DFT results

1. AgSn2 (P6/mmm): DFT (PBE) mean atomic volume 25 Å^3/atom